Calculated properties

rVV10 run on trigonal Sb₄Se₄BrCl₃ [P3m1, no. 156], uniaxial [11̄00] strain of -1.2% finished: ΔE vs. the undeformed cell = 0.611 meV/atom, longitudinal stress in uniaxial tension (+) or compression (−) = -0.567 GPa
rVV10 run on monoclinic TeSe₂ [C2/m, no. 12], uniaxial [001] strain of +1% finished: ΔE vs. the undeformed cell = 0.422 meV/atom, longitudinal stress in uniaxial tension (+) or compression (−) = 0.477 GPa